Calculated properties

- AgIn2AsSe2 (I-4m2), (100) surface, 10.7 Å film: HSE06 EA 4.61 eV
- Mo2S3Te (C2/m), sheet, 1 layer: rVV10 (remark: doubtful) EA 3.79 eV